Calculated properties

Calculations on a surface Zn atom (bonded to 4 O; 2.5 Å below the adsorbate-free surface's top heavy atom) beside reacted ClF3 (split into ClF2O (with O from the slab, on In) and F (on In)) on amorphous InGaZnO4 with 6.9 OH per nm² (coverage 0.86 per nm²) with HSE06 ΔSCF on r2SCAN+rVV10 geometries (remark: its lab check passed, but had no case like this; one small patch, and a learned potential made the glass; the surface is metastable, as it has a lower form; its calibration, in a metal, may not carry over; other products may be lower) yield a core-level Zn 2p3/2 binding energy (from the vacuum level of the adsorbate-free surface, calibrated to one measured line) of 1026.33 eV.

Calculations on a surface Zn atom (bonded to 3 O; 1.0 Å below the adsorbate-free surface's top heavy atom) beside the adsorbed product of the step Hf(NEtMe)4 → Hf(NEtMe)3* + NEtMe* on bare wurtzite ZnO(10-10) (coverage 0.75 per nm²) with r2SCAN ΔSCF on r2SCAN+rVV10 geometries (remark: its lab check passed, but had no case like this; its calibration, in a metal, may not carry over; the product may have lower forms) yield a core-level Zn 2p3/2 binding energy (from the vacuum level of the adsorbate-free surface, calibrated to one measured line) of 1026.80 eV.